First-principles data

The (110) surface of Pb3Sn2SeTe4 (space group I4/mmm) (6.3 Å film) was studied in HSE06, where its electron affinity equals 3.33 eV.
monoclinic ordered Sn0.4Ge0.6S0.4Se0.6 (0 1 0) (space group No. 8) (5.9 Å film) was studied in HSE06, where its electron affinity equals 3.92 eV.
Within PBEsol, the (100) surface of Ga2BAs3 (space group I-4m2) (3.8 Å film) is found to have an electron affinity of 3.85 eV.
cubic CaSrGe (1 1 0) (space group No. 216) (10.4 Å film) was studied in r2SCAN, where its electron affinity equals 2.68 eV.